r2SCAN predicts that UTi3Tc4(101) in Pmmm, #47 has a surface energy of 2.42 J/m².